## methylated amorphous SiO$_2$ with 2.8 Si-CH$_3$/nm² and 1.4 OH/nm² (model of SiOCH), bis(acetylacetonato)dicarbonylruthenium adsorbed on a full inhibitor layer of bis(dimethylamino)dimethylsilane (bound by SiMe2(NMe2)2 + H* → SiC4H12N* + C2H7N; 0.7 per nm²), 1.45 nm² periodic slab, gas held at 10 Pa
transition-state theory on r²SCAN+rVV10 results
remark: not checked against measurements; one patch of a glass that a learned potential made; the slab may have a lower form; with estimated vibrations
log10 of the equilibrium fractional coverage by the intact molecule at 250 °C, ignoring reactions: -7.9

## monoclinic hafnium(IV) oxide, O-Zr pair (O$_{i}$–Zr$_{Hf}$), charge +2, atom: O with 2 O at 1.47 to 1.50 Å and 2 Hf at 2.27 to 2.61 Å, part of the defect
PBEsol ΔSCF on r²SCAN geometries results
remark: such values missed their lab check; less sure, as charge may have moved towards the hole
O 1s core-level binding energy shift relative to the average over O sites in the perfect crystal: 5.18 eV